DFT results

According to r2SCAN, Si on In's site next to a vacancy of P in zinc-blende InP (F-43m) (charge 0, Cs symmetry, local vibrational mode: the 6th highest of 6, in a phonon gap) has an angle of the motion from a ⟨110⟩ direction (for the defect's Si) of 2 degrees.